Calculated properties

## NaErO2 in R-3m, No. 166
DFT-PBEsol results
magnetization M: 0.75 μ_B/atom

## Cs2TlRuF6 in Fm-3m, No. 225
r2SCAN+D3(BJ)-ATM results
magnetization M: 0.10 μ_B/atom

## NdAgSn in P6_3mc, No. 186
PBEsol+U+SOC results
magnetization M: 1.00 μ_B/atom

## Pd2Ni3(10-11) slab in R-3m, No. 166, 6.8 Å film
r2SCAN+rVV10 results
magnetization M: 0.63 μ_B/atom

## Hf2TiCrN4(1 0 0) slab in I-4m2, No. 119, 6.6 Å film
WC results
magnetization M: 0.40 μ_B/atom

## SrCoSeO6(11-20) slab in P312, No. 149, 9.7 Å film
DFT-HSE06 results
magnetization M: 0.22 μ_B/atom

## BaCuMnSe3 in Cmcm, No. 63
r2SCAN+rVV10 results
magnetization M: 0.67 μ_B/atom

## VPt3S3Se5 in Cm, sheet, 2 layers
DFT-r2SCAN results
magnetization M: 0.08 μ_B/atom

## SrReF6(1 1 0) slab in Fm-3m, No. 225, 9.2 Å film
HISS results
magnetization M: 0.38 μ_B/atom

## CrTi2ZrN4(11-20) slab in R3m, No. 160, 7.6 Å film
HISS results
magnetization M: 0.44 μ_B/atom

## MnFe3Se4F4 in P3m1, No. 156
rev-vdW-DF2 results
magnetization M: 0.97 μ_B/atom

## SrNiF4(0 1 0) slab in Cmc2_1, No. 36, 14.3 Å film
DFT (LDA) results
remark: not the ground state
magnetization M: 0.33 μ_B/atom

## Sc4TiIn5 in P4/mmm, No. 123
HISS results
magnetization M: 0.35 μ_B/atom

## Cs2SrMnBr6(10-10) slab in P-3m1, No. 164, 20.0 Å film
r2SCAN+rVV10 results
magnetization M: 0.50 μ_B/atom

## Co3AuSn2 in P-3m1, No. 164
DFT-r2SCAN results
magnetization M: 0.54 μ_B/atom

## FrCrSe2 in R3m, (11-20) surface, 7.7 Å film
revTPSS results
magnetization M: 0.75 μ_B/atom

## Fe5Si2Ge in I4/mmm, No. 139
DFT-PBEsol results
magnetization M: 0.48 μ_B/atom

## ScInCrF6(1 0 0) slab in C2, No. 5, 5.8 Å film
DFT-PBEsol results
magnetization M: 0.44 μ_B/atom

## Cs2MoOF5(1 0 0) slab in I4mm, No. 107, 9.7 Å film
DFT-PBEsol results
magnetization M: 0.11 μ_B/atom

## Co2Pt(1 0 0) slab in Pnma, No. 62, 5.1 Å film
DFT-r2SCAN results
magnetization M: 1.50 μ_B/atom

## Pt5Ni7(0 0 1) slab in C2/m, No. 12, 5.5 Å film
DFT-HSE06 results
remark: doubtful: the cells may be in different spin or electronic states, so their differences needn't come from the stated change
magnetization M: 0.82 μ_B/atom

## PuMn2Si2(1 0 0) slab in I4/mmm, No. 139, 3.8 Å film
DFT (LDA) results
magnetization M: 0.28 μ_B/atom

## FePd2Zn in P4/mmm, No. 123
DFT-HSE06 results
magnetization M: 0.90 μ_B/atom

## Sr2CuCrO3S(1 0 0) slab in P4/nmm, No. 129, 7.7 Å film
r2SCAN+rVV10 results
magnetization M: 0.38 μ_B/atom

## Co3Ni5 in P2/m, No. 10
DFT-HSE06 results
magnetization M: 1.17 μ_B/atom

## VAu8 in I4/mmm, (110) surface, 6.2 Å film
DFT-r2SCAN results
remark: not the ground state
magnetization M: 0.31 μ_B/atom

## AgMnZrS4 in Imma
DFT (LDA) results
remark: not the ground state
magnetization M: 0.57 μ_B/atom

## Ni5Sn in Cmmm, (100) surface, 7.3 Å film
DFT-HSE06 results
remark: doubtful: the run may have ended in a false, metastable or unconverged electronic or spin state
magnetization M: 0.56 μ_B/atom

## Ir5Co4 in I4/mmm, No. 139
DFT-PBEsol results
remark: not the ground state
magnetization M: 0.59 μ_B/atom

## Pt3Ni2Au(1 1 0) slab in P4/mmm, No. 123, 7.7 Å film
v2-sregTM results
magnetization M: 0.44 μ_B/atom

## CoNiCu3 in Cm, No. 8
DFT-r2SCAN results
magnetization M: 0.42 μ_B/atom

## MoIr2Co(1 0 0) slab in I4/mmm, No. 139, 3.8 Å film
vdW-DF-cx results
magnetization M: 0.48 μ_B/atom